Calculated properties

## C substituting Si at the Σ3 (111)[1-10] symmetric tilt GB in Fm3̄m fluorite NiSi₂, substituted for the most compressed Si atom, one solute atom per 0.88 nm² of grain boundary
r2SCAN results
remark: not checked against measurements; the solute relaxes over 1 Å off that site
solute binding energy relative to a substitutional site in bulk NiSi₂, negative if bound: 0.12 eV